Simulation summary

Within HSE06 hybrid DFT, C on the Si site paired with C on the Si site in beta-silicon nitride (ground-state configuration in each charge state) (remark: the supercell may bias an open shell's anisotropy; not checked against measurements) is found to have a lowest principal elastic dipole moment at charge +1 and E_F = E_v (positive sign: defect expands the lattice) of -40.1 eV, a P_2 (principal elastic dipole components ordered P_1 ≤ P_2 ≤ P_3, positive = expansive), q = +1, E_F = E_VBM of -26.7 eV and a largest elastic dipole eigenvalue at charge +1, Fermi energy at the valence-band maximum (positive if the lattice expands) of -8.8 eV.
Within r2SCAN meta-GGA, Cu on the Ga site paired with a Ga-on-As antisite in zinc blende gallium(III) arsenide (ground-state configuration in each charge state) is found to have a lowest principal elastic dipole moment at charge -2 and E_F = E_v (positive sign: defect expands the lattice) of -9.1 eV, a P_2 (principal elastic dipole components ordered P_1 ≤ P_2 ≤ P_3, positive = expansive), q = -2, E_F = E_VBM of 4.1 eV and a largest elastic dipole eigenvalue at charge -2, Fermi energy at the valence-band maximum (positive if the lattice expands) of 4.1 eV.
N on the O site paired with Y on the Hf site in baddeleyite-type hafnia (ground-state configuration in each charge state) was studied in r2SCAN meta-GGA (remark: not checked against measurements), where its lowest principal elastic dipole moment at charge +4 and E_F = E_v (positive sign: defect expands the lattice) equals 12.2 eV, its P_2 (principal elastic dipole components ordered P_1 ≤ P_2 ≤ P_3, positive = expansive), q = +4, E_F = E_VBM equals 27.1 eV and its largest elastic dipole eigenvalue at charge +4, Fermi energy at the valence-band maximum (positive if the lattice expands) equals 29.3 eV.
In on the Zn site paired with a Zn vacancy defect in zinc blende ZnS (in the lowest-energy configuration along its migration path) was studied in r2SCAN meta-GGA (remark: a rival form or path lies close; not checked against measurements), where its lowest principal elastic dipole moment at charge -1 and E_F = E_v (positive sign: defect expands the lattice) equals 0.0 eV, its P_2 (principal elastic dipole components ordered P_1 ≤ P_2 ≤ P_3, positive = expansive), q = -1, E_F = E_VBM equals 0.5 eV and its largest elastic dipole eigenvalue at charge -1, Fermi energy at the valence-band maximum (positive if the lattice expands) equals 0.8 eV.
Within DD-r²SCAN, Sr on the Hf site paired with Y on the Hf site in ordered Hf₀.₅Zr₀.₅O₂ (Pc, no. 7) (atomically ordered alloy, global-minimum geometry for each charge state q) (remark: not checked against measurements) is found to have a lowest principal elastic dipole moment at charge -1 and E_F = E_v (positive sign: defect expands the lattice) of 23.8 eV, a P_2 (principal elastic dipole components ordered P_1 ≤ P_2 ≤ P_3, positive = expansive), q = -1, E_F = E_VBM of 28.9 eV and a largest elastic dipole eigenvalue at charge -1, Fermi energy at the valence-band maximum (positive if the lattice expands) of 34.1 eV.
Within r2SCAN meta-GGA, substitutional Bi paired with substitutional Te in diamond cubic silicon (ground-state configuration in each charge state) (remark: the pair may not be bound) is found to have a lowest principal elastic dipole moment at charge +3 and E_F = E_v (positive sign: defect expands the lattice) of 16.7 eV, a P_2 (principal elastic dipole components ordered P_1 ≤ P_2 ≤ P_3, positive = expansive), q = +3, E_F = E_VBM of 18.8 eV and a largest elastic dipole eigenvalue at charge +3, Fermi energy at the valence-band maximum (positive if the lattice expands) of 18.8 eV.
The Pt interstitial in hafnon (hafnium orthosilicate) (in the lowest-energy configuration along its migration path) was studied in r2SCAN meta-GGA (remark: not checked against measurements), where its lowest principal elastic dipole moment at charge +2 and E_F = E_v (positive sign: defect expands the lattice) equals 9.5 eV, its P_2 (principal elastic dipole components ordered P_1 ≤ P_2 ≤ P_3, positive = expansive), q = +2, E_F = E_VBM equals 19.5 eV and its largest elastic dipole eigenvalue at charge +2, Fermi energy at the valence-band maximum (positive if the lattice expands) equals 25.2 eV.
Cr on the Ga site in CuAu-type In₀.₅Ga₀.₅As (atomically ordered alloy, global-minimum geometry for each charge state q) was studied in r2SCAN meta-GGA (remark: not checked against measurements), where its lowest principal elastic dipole moment at charge -1 and E_F = E_v (positive sign: defect expands the lattice) equals -1.5 eV, its P_2 (principal elastic dipole components ordered P_1 ≤ P_2 ≤ P_3, positive = expansive), q = -1, E_F = E_VBM equals 1.7 eV and its largest elastic dipole eigenvalue at charge -1, Fermi energy at the valence-band maximum (positive if the lattice expands) equals 1.7 eV.
Ge on C's site next to N on C's site in C (Fd-3m) (in its lowest form at each charge) was studied in r2SCAN meta-GGA, where its lowest principal elastic dipole moment at charge -1 and E_F = E_v (positive sign: defect expands the lattice) equals 16.5 eV, its P_2 (principal elastic dipole components ordered P_1 ≤ P_2 ≤ P_3, positive = expansive), q = -1, E_F = E_VBM equals 30.7 eV and its largest elastic dipole eigenvalue at charge -1, Fermi energy at the valence-band maximum (positive if the lattice expands) equals 63.7 eV.
Al on the Sn site paired with In on the Sn site in cassiterite (stannic oxide) (ground-state configuration in each charge state) was studied in DD-r²SCAN (remark: the pair may not be bound; not checked against measurements), where its lowest principal elastic dipole moment at charge -2 and E_F = E_v (positive sign: defect expands the lattice) equals -6.1 eV, its P_2 (principal elastic dipole components ordered P_1 ≤ P_2 ≤ P_3, positive = expansive), q = -2, E_F = E_VBM equals -3.8 eV and its largest elastic dipole eigenvalue at charge -2, Fermi energy at the valence-band maximum (positive if the lattice expands) equals -0.8 eV.
La on the Zr site paired with N on the O site in zircon-type ZrSiO₄ (ground-state configuration in each charge state) was studied in r2SCAN meta-GGA (remark: the spin is unsure; the supercell may bias an open shell's anisotropy; not checked against measurements), where its lowest eigenvalue of the elastic dipole tensor in charge state 0 (positive for lattice expansion) equals 25.1 eV, its intermediate eigenvalue of the elastic dipole tensor in charge state 0 (positive for lattice expansion) equals 26.7 eV and its P_1 in the 0 charge state (elastic dipole principal values ordered P_1 ≥ P_2 ≥ P_3, positive for dilatation of the crystal) equals 30.5 eV.
Within DFT (PBEsol), the K interstitial in rutile germania (in the lowest-energy configuration along its migration path) (remark: not checked against measurements) is found to have a lowest principal elastic dipole moment at charge +1 and E_F = E_v (positive sign: defect expands the lattice) of 13.1 eV, a P_2 (principal elastic dipole components ordered P_1 ≤ P_2 ≤ P_3, positive = expansive), q = +1, E_F = E_VBM of 39.4 eV and a largest elastic dipole eigenvalue at charge +1, Fermi energy at the valence-band maximum (positive if the lattice expands) of 39.4 eV.
Within DD-r²SCAN, S on the O site paired with an O self-interstitial in beta-gallium(III) oxide (C2/m, no. 12) (ground-state configuration in each charge state) (remark: not checked against measurements) is found to have a lowest eigenvalue of the elastic dipole tensor in charge state 0 (positive for lattice expansion) of 20.2 eV, an intermediate eigenvalue of the elastic dipole tensor in charge state 0 (positive for lattice expansion) of 22.8 eV and a P_1 in the 0 charge state (elastic dipole principal values ordered P_1 ≥ P_2 ≥ P_3, positive for dilatation of the crystal) of 31.7 eV.
Within r2SCAN meta-GGA, B on Si's site next to Hf on Si's site in α-quartz SiO2 (P3221) (in its lowest form at each charge) (remark: the supercell may bias an open shell's anisotropy; not checked against measurements) is found to have a lowest eigenvalue of the elastic dipole tensor in charge state 0 (positive for lattice expansion) of -3.8 eV, an intermediate eigenvalue of the elastic dipole tensor in charge state 0 (positive for lattice expansion) of 2.6 eV and a P_1 in the 0 charge state (elastic dipole principal values ordered P_1 ≥ P_2 ≥ P_3, positive for dilatation of the crystal) of 6.4 eV.
Within HSE06 hybrid DFT, Y on the Ca site paired with the H interstitial in cubic calcium fluoride (ground-state configuration in each charge state) (remark: not checked against measurements) is found to have a lowest eigenvalue of the elastic dipole tensor in charge state 0 (positive for lattice expansion) of 0.5 eV, an intermediate eigenvalue of the elastic dipole tensor in charge state 0 (positive for lattice expansion) of 1.8 eV and a P_1 in the 0 charge state (elastic dipole principal values ordered P_1 ≥ P_2 ≥ P_3, positive for dilatation of the crystal) of 1.8 eV.
Ge on the Y site paired with Zr on the Y site in cubic yttria (ground-state configuration in each charge state) was studied in r2SCAN meta-GGA (remark: the supercell may bias an open shell's anisotropy; not checked against measurements), where its lowest principal elastic dipole moment at charge -1 and E_F = E_v (positive sign: defect expands the lattice) equals -5.1 eV, its P_2 (principal elastic dipole components ordered P_1 ≤ P_2 ≤ P_3, positive = expansive), q = -1, E_F = E_VBM equals 3.1 eV and its largest elastic dipole eigenvalue at charge -1, Fermi energy at the valence-band maximum (positive if the lattice expands) equals 5.1 eV.